Calculated properties

PBEsol run on Sr2CaLaIr [P4/mmm, #123], Au(Ir), 1 in 6 finished: density of states within about 0.4 eV of the Fermi level = 0.830 states/eV per atom
rev-vdW-DF2 run on ordered Rb0.8K0.2F [I4/m, #87], (1 1 0) surface plane, 12.4 Å film finished: ionization energy = 5.56 eV
r2SCAN run on ZrSnO4 [I41md] finished: formation energy = -2.79 eV/atom
MS0 run on La2TaNbO8 [C2, #5], neutral V(O) (site 2 of 4), 24-atom cell, from the pure elements (remark: doubtful: it includes the strain energy of another functional's geometry) finished: formation energy = 6.02 eV
LDA run on Sc4TiIr5 [P4/mmm, #123], (1 1 0) surface plane, 4.4 Å film finished: work function = 3.87 eV
optB88-vdW run on BaYAu2 [P4/mmm, #123], Cu(Au), 1 in 16 finished: density of states within about 0.4 eV of the Fermi level = 0.740 states/eV per atom
vdW-DF-cx run on NbWV2S8 [Pmm2, #25], neutral Nb(i), 24-atom cell finished: density of states within about 0.4 eV of the Fermi level = 0.318 states/eV per atom, net spin moment of the cell = 0.001 μB, largest spin moment on one atom = 0.002 μB
PBEsol run on BaAg2AlSe4 [I222, #23], (0 0 1) surface plane, 12.0 Å film finished: calculated band gap = 0.00 eV
r2SCAN run on MgVO2 [I41/amd, #141], Ca(Mg), 1 in 8 finished: lattice constant a = 6.084 Å, lattice constant c = 8.532 Å, mean distance from the doped site to its 6 nearest neighbours = 2.221 Å, change in volume per atom = 2.799 %
r2SCAN run on indium monotelluride (InTe) [Fm-3m, #225], Fe(In), 1 in 16 (remark: doubtful: the run may have ended in a false, metastable or unconverged electronic or spin state) finished: density of states within about 0.4 eV of the Fermi level = 0.454 states/eV per atom, spin polarisation near the Fermi level = -13.21 %, net spin moment of the cell = 3.146 μB, largest spin moment on one atom = 3.407 μB
vdW-DF2 run on manganese disulfide (MnS2) [R-3m, #166], 2D form, 2 layers finished: net magnetic moment = 0.98 μB/atom
HSE06 run on Cd3Zn4Te7 [P1, #1], Bi(Te) (site 3 of 7), 1 in 14 (remark: doubtful) finished: substitution energy = 2.22 eV
SevenNet-0+D3(BJ) (machine-learned potential) run on Ta3TeI7 [P63mc, #186], 2D form, 2 layers finished: cleavage energy = 0.36 J/m2
PBEsol run on Ta4Rh5In [P4/mmm, #123] (remark: without LO-TO splitting) finished: highest zone-center phonon frequency = 201 cm-1
PBEsol run on BaTiO3 [C2/c], (001) surface, 5.9 Å film finished: surface energy = 0.52 J/m2
LDA run on SrAu6Ge [R-3m, #166] (remark: doubtful: it includes the strain energy of another functional's geometry) finished: formation energy = -0.12 eV/atom
SCAN run on antifluorite Mg2Ge [Fm-3m] finished: calculated band gap = 0.36 eV; vs experimental value: band gap = 0.57 eV
r2SCAN run on AgAu3Cu2Ga4 [Amm2, #38] finished: density = 11.48 g/cm³, mean distance to the nearest neighbour = 2.548 Å, lattice constant a = 4.904 Å, lattice constant b = 4.906 Å, lattice constant c = 13.28 Å, mean distance from Ag to its 10 nearest neighbours = 2.800 Å
TM run on K2NbCl2Br4 [C2/m, #12] finished: density of states within about 0.2 eV of the Fermi level = 1.092 states/eV per atom
PET-MAD-S 1.6 (machine-learned potential) run on BaMgCu2 [P63/mmc, #194] finished: volume = 25.0 Å³/atom
mBEEF run on Sc2IrCrO8 [Cmmm, #65], neutral V(O) (next to 1 Ir and 2 Sc), 24-atom cell finished: density of states within about 0.4 eV of the Fermi level = 0.467 states/eV per atom, spin polarisation near the Fermi level = 20.29 %, net spin moment of the cell = 4.492 μB, largest spin moment on one atom = 2.302 μB
PBEsol run on Zr4N5 [C2/m, #12], (0 0 1) surface plane, 6.8 Å film finished: density of states within about 0.2 eV of the Fermi level = 0.247 states/eV per atom
GAM run on magnesium iodide (MgI2) [P3m1, #156], 2D form, 1 layer finished: mean electron effective mass = 0.41 m_e
OFR2 run on Ba2Ru2AsPF2 [Imma, #74] (remark: doubtful: it includes the strain energy of another functional's geometry) finished: formation energy = -2.01 eV/atom